According to PBE+D3(BJ), As2STe2 (space group R3m) (remark: doubtful: the gap is so narrow that the bands may be inverted) has a mean electron mass of 0.07 electron masses.
At the GGA-PBEsol level, Sn₂TiSiO₈ (space group #119) shows a mean electron mass of 0.43 electron masses.
According to GGA-PBEsol, Tl₃AsS₃ (space group #160) (P = 0.5 GPa) has a mean electron mass of 0.29 electron masses.
At the GGA-PBEsol level, Na₂PdC₂ (space group #164) shows a mean electron mass of 0.21 electron masses.
According to LDA, ordered Sc₀.₅In₀.₂₅Ga₀.₂₅N (space group #25) ((001) biaxial strain, ε = -0.5%) has a mean electron mass of 0.50 electron masses.
At the r²SCAN level, LiZn₂InSe₄ (space group #121) (P = 0.5 GPa) shows a mean electron mass of 0.18 electron masses.
At the GGA-PBEsol level, vacancy-ordered double perovskite Cs₂HfCl₆ ((110) biaxial strain, ε = -1.5%) (remark: doubtful) shows a mean electron mass of 1.83 electron masses.
According to mBJ, GeSi3O8 (space group C2) has a mean electron mass of 0.87 electron masses.
At the GGA-PBEsol level, ordered Hg₀.₂₅Zn₀.₇₅S (space group #156) (+3.38% [11̄00]/[112̄0] shear strain) shows a mean electron mass of 0.12 electron masses.
At the r2SCAN+D3(BJ) level, GaB₅N₄P₂ (space group #38) shows a mean electron mass of 0.28 electron masses.
According to r²SCAN, Pb₂SnTiO₆ (space group #160) has a mean electron mass of 0.98 electron masses.
According to r²SCAN, Ge₃Si₁₁ (space group #44) has a mean electron mass of 0.28 electron masses.
According to rVV10, ZnSiSe3 (space group Cm) (at 1.5 GPa) (remark: doubtful) has a mean electron mass of 1.02 electron masses.
At the GGA-PBEsol level, K₂PtC₂ (space group #164) ((0001) biaxial strain, ε = +1%) (remark: doubtful: the differences between the cells may be largely numerical noise or rounding) shows a mean electron mass of 0.23 electron masses.
At the GGA-PBE level, ordered Ga₀.₅Al₀.₅NO₄ (space group #5) shows a mean electron mass of 0.64 electron masses.
At the AM05 level, ordered Hf₀.₇₅Zr₀.₂₅Se₂ (space group #111) shows a mean electron mass of 0.37 electron masses.
At the PBE+D3(BJ) level, LiCd₅O₃F₅ (space group #160) shows a mean electron mass of 0.26 electron masses.
According to GGA-PBE, InAl2N3 (space group Cc) has a mean electron mass of 0.24 electron masses.
According to r²SCAN, a 2D form of CdI₂ (+2% in-plane biaxial strain) has a mean electron mass of 0.49 electron masses.
According to r²SCAN, Sc₃GaAl₂N₆ (space group #38) has a mean electron mass of 0.66 electron masses.
According to r²SCAN, Zr₃SiO₈ (space group #215) (under uniaxial strain of +2.4% in the [110] direction) has a mean electron mass of 2.83 electron masses.
According to GGA-PBEsol, ordered Sc₀.₂₅In₀.₅Al₀.₂₅N (space group #12) has a mean electron mass of 0.19 electron masses.
At the GGA-PBEsol level, ordered In₀.₂₅Al₀.₇₅N (space group #8) shows a mean electron mass of 0.24 electron masses.
According to GGA-PBE, ordered LiTa₀.₅Nb₀.₅O₃ (space group #83) has a mean electron mass of 0.46 electron masses.
According to rSCAN, BaCaTi2O6 (space group Amm2) (-1.5% biaxial strain in the (001) plane) has a mean electron mass of 0.69 electron masses.
At the rSCAN level, Cs3TaNb2O9 (space group P4mm) shows a mean electron mass of 0.52 electron masses.
At the GGA-PBEsol level, ordered Al₁.₅In₀.₅O₃ (space group #146) shows a mean electron mass of 0.36 electron masses.
According to LDA, ZnTe (space group R3m) has a mean electron mass of 0.08 electron masses. Experiment gives ZnTe (F-43m) an electron mass of 0.124 m_e (conduction band edge).
At the GGA-PBE level, LiFeP₂O₇ (space group #4) (remark: not the ground state; doubtful) shows a mean electron mass of 8.00 electron masses.
At the GGA-PBE level, Cd₃Be₃SSe₅ (space group #156) ((0001) biaxial strain, ε = -3%) shows a mean electron mass of 0.14 electron masses.
At the revPBE+D3(BJ) level, AgF₂H (space group #166) shows a mean electron mass of 0.59 electron masses.
According to PBE+D3(BJ), BiSb₃SeTe₅ (space group #160) (uniaxial [001] strain of +1.5%, laterally clamped) (remark: doubtful: the gap is so narrow that the bands may be inverted) has a mean electron mass of 0.23 electron masses.